Computed values

Ta2O5, (010) slab, about 13 Å thick
functional: DFT (PBE)
ionisation energy: 5.60 eV

Al2SeS (space group P63mc), sheet, 1 layer
functional: HSE06 hybrid DFT
ionisation energy: 6.61 eV

CuI (space group P4/nmm), sheet, 3 layers
functional: PBE+D3(BJ)
ionisation energy: 4.62 eV
observed: CuI (F-43m): ionisation energy 6 eV (photoemission threshold)

rocksalt SnTe (001) surface, 9.6 Å film
functional: SCAN
ionisation energy: 4.22 eV

BiSeCl (001) surface (space group #62), 11.2 Å film
functional: HSE06@PBE
ionisation energy: 6.38 eV

CdSbS2Cl (001) surface (space group #62), 6.4 Å film
functional: DFT-LDA
ionisation energy: 5.54 eV

GeZrO4 (space group Cmmm), (010) surface, 13.4 Å film
functional: r2SCAN meta-GGA
ionisation energy: 7.67 eV

Zn3SSe2 (11-20) surface (space group #156), 8.0 Å film
functional: PBEsol+D3(BJ)
ionisation energy: 5.98 eV

GaAlNAs (space group R3m), (11-20) surface, 7.1 Å film
functional: DFT-LDA
ionisation energy: 4.98 eV

α-Al2O3 (0001) surface, 8.7 Å film
functional: r²SCAN+D4
ionisation energy: 7.01 eV

Hf2N2ClBr (space group #160), two-dimensional crystal, 2 layers
functional: PBE+D3(BJ)
remark: doubtful
ionisation energy: 6.01 eV

PtPdSe4 (001) surface (space group #14), 5.9 Å film
functional: DFT (PBE)
ionisation energy: 5.16 eV